Computed values

When Ag2MoO4 (Fd-3m) is measured, the density is 6.18 g/cm³ (cubic, 298 K). cubic silver(I) molybdate was studied in r2SCAN, where its ρ equals 6.20 g/cm^3, its energy relative to competing phases equals -24 meV atom⁻¹ and its cohesive energy equals 4.54 eV atom⁻¹.
Within r2SCAN+rVV10, TaSe (R-3m) is found to have an E_form of -0.69 eV atom⁻¹.